formula; space group; functional; remark; energy of mixing from Sc3SbTe2 and In3SbTe2 in the C2/c structure [meV/atom]
Sc3In3Sb2Te4; P-1; PBEsol; doubtful: the cell and its end members may not have kept one structure; 24.07